Simulation summary

According to PBE0-D3(BJ), the gas-phase reaction ZrCl3(SMe) → ZrCl3 + SMe (remark: not checked against measurements) has a bond dissociation enthalpy at 298 K of 342.1 kJ/mol and an entropy change of the reaction at 298 K and 1 bar of 159 J/(mol K).

At the ωB97M(2)//PBE0-D3(BJ) level, the gas-phase reaction Y(guan)3 → Y(guan)2 + guan (guan: N,N'-diisopropyl-2-dimethylamidoguanidinato) (remark: not checked against measurements; the functionals disagree widely) shows a bond dissociation enthalpy at 298 K of 501.4 kJ/mol.

According to ωB97M-V//PBE0-D3(BJ), the gas-phase reaction Pt(CO)3 → Pt(CO)2 + CO (remark: not checked against measurements) has a bond dissociation enthalpy at 298 K of 81.9 kJ/mol, a Gibbs free energy of reaction at 298 K and 1 bar of 38 kJ/mol, a Gibbs free energy of reaction at 500 K and 1 bar of 8 kJ/mol and a Gibbs free energy of reaction at 700 K and 1 bar of -23 kJ/mol.

According to ωB97M(2)//PBE0-D3(BJ), the gas-phase reaction Y(SH)3 → Y(SH)2 + SH (remark: not checked against measurements) has a bond dissociation enthalpy at 298 K of 391.9 kJ/mol.